DFT results

1. Sr4GeSi (space group No. 166): r2SCAN meta-GGA bulk modulus K 30 GPa
2. SrRhCuIn intermetallic (space group No. 160): r2SCAN meta-GGA bulk modulus K 59 GPa
3. calcium ruthenium silicide CaRuSi (space group No. 129): r2SCAN meta-GGA bulk modulus K 73 GPa
4. In2AsSe (space group No. 123): r2SCAN meta-GGA bulk modulus K 67 GPa